Computed values

* Cu₃S₂Cl₂ (space group P2/m): r2SCAN maximum ρλ over the transport axes 126 ×10⁻¹⁶ Ω m²
* ZrNb₃Al₂C₂ (space group P3m1): r2SCAN minimum niobium–carbon bond distance d_min 2.19 Å, minimum zirconium–carbon bond distance d_min 2.27 Å, minimum niobium–aluminum bond distance d_min 2.87 Å
* Sr₁₁Os₄O₂₄ (space group I4₁/a), recoil-free γ-ray resonance absorption by osmium-189: r2SCAN average Mössbauer isomer shift with respect to the iridium-189 source -1.54 mm/s
* YbBiGeO₅ (space group Pbca): r2SCAN energy above the convex hull 0.0 meV per atom, cohesive energy (E_coh) 5.05 eV atom⁻¹, density 8.04 g/cm3, ΔEf with SOC -2.211 eV atom⁻¹
* La₆SnSe₅ (space group C2/m): r2SCAN+rVV10 plasma frequency ωp 3.61 eV, root-mean-square Fermi velocity 5.58 ×10⁵ m/s, ρλ 21.8 ×10⁻¹⁶ Ω m², min. plasma freq. 3.49 eV, max. plasma freq. 3.79 eV, electrical resistivity times electron mean free path (ρ·λ) for transport along the best axis 20.1 ×10⁻¹⁶ Ω m²
* TiVO4 (space group Pm): HSE06 largest absolute integrated magnetization in any V atomic sphere 0.75 Bohr magnetons
* MgZn₂Ga₇ (space group Cmmm): r2SCAN volume 18.8 Å3/atom
* Sr₂Ge₂Sb (space group P4/mbm): r2SCAN+rVV10 width of the photon-energy range with hyperbolic dispersion 0.03 eV, average interband contribution to Im(ε) in the 800–2500 nm range 23
* SmTbNBr₃ (space group C2/m): r2SCAN+rVV10 (remark: 4f levels left out) energy above the convex hull 5 meV per atom, density 5.97 g/cm3
* Y4Bi2AsSe (space group P2/m): r2SCAN+rVV10 CIELAB lightness L* 65, colour parameter a* 2, b* -5, CIELAB chroma 5
* ScTe₅ (space group Cm): r2SCAN+rVV10 C11 83.5 GPa, C12 25.5 GPa, C13 5.7 GPa, C22 69.2 GPa, C23 11.2 GPa, C33 50.6 GPa
* Ba₃CrNp₂O₉ (space group P3̄m1): r2SCAN ab-plane effective electron mass 12 m₀, electron mass parallel to the c-axis 26 m₀
* Ag2SO3 (space group P21/c): r2SCAN mean net atomic charge of Ag from Bader analysis 0.64 e, mean net atomic charge of S from Bader analysis 2.71 e, mean net atomic charge of O from Bader analysis -1.33 e
* Pu2BrCl4 (space group R-3m): r2SCAN+U net magnetic moment μ 1.57 μB/atom
* ordered V₃In₀.₅Ga₀.₅ (space group Pm3̄): r2SCAN slope of ln(magnetic moment) vs. ln(volume) 2.32, B 121 GPa
* LaSc4Zn5 (space group P4/mmm): r2SCAN volume 19.8 Å3/atom